| formula | space group | case | theory | remark | result | experimental value |
|---|---|---|---|---|---|---|
| C$_{4}$S$_{6}$ | P2$_{1}$/c | pressure: 3 GPa | r2SCAN+D4 | - | hole mass (harmonic mean over directions) 0.942 m_e | - |
| alpha-N | Pa$\bar{3}$ | pressure: 2 GPa | r2SCAN+D3(BJ) | doubtful: two programs disagree under rev-vdW-DF2 | hole mass (harmonic mean over directions) 7.025 m_e | - |
| GaTlF$_{6}$ | R$\bar{3}$ | -1.5% (0001) biaxial strain | TASK | doubtful | hole mass (harmonic mean over directions) 3.098 m_e | - |
| 4H-SiC | P6$_{3}$mc | +1.5% [1$\bar{1}$00]/[11$\bar{2}$0] shear strain | GFN1-xTB (tight binding) | - | hole mass (harmonic mean over directions) 1.068 m_e; energy relative to the unstrained cell 1.085 meV/atom; shear stress 2.054 GPa | unstrained SiC (4H, P63mc): hole mass 1 m_e (density-of-states) |
| InNa$_{2}$BO$_{4}$ | I$\bar{4}$ | - | PBEsol+D3 | doubtful | hole mass (harmonic mean over directions) 3.211 m_e | - |
| TlKC$_{2}$O$_{6}$ | R$\bar{3}$ | - | HSE06 | doubtful | hole mass (harmonic mean over directions) 3.020 m_e | - |
| KSbF$_{4}$ | C2 | - | PBEsol | doubtful | hole mass (harmonic mean over directions) 4.068 m_e | - |
| C14H12N2S4 | P-1 | at 2 GPa | r2SCAN+D3(BJ) | - | hole mass (harmonic mean over directions) 2.586 m_e | - |
| Cd$_{2}$Pb$_{3}$Se$_{5}$ | R$\bar{3}$m | +2% [11$\bar{2}$0] uniaxial strain, lateral dimensions fixed | r2SCAN | - | hole mass (harmonic mean over directions) 0.295 m_e; energy relative to the unstrained cell 2.555 meV/atom; uniaxial stress, positive in tension 1.658 GPa | - |
| Na3SbO4 | I-43m | - | PBEsol+D3(BJ) | - | hole mass (harmonic mean over directions) 2.108 m_e | - |
| Bi$_{2}$Ca$_{4}$O | I4/mmm | - | HLE16 | - | hole mass (harmonic mean over directions) 0.252 m_e | - |
| B$_{5}$AlN$_{4}$As$_{2}$ | R3 | - | r2SCAN | - | hole mass (harmonic mean over directions) 0.449 m_e; median energy of the optical transitions 7.158 eV | - |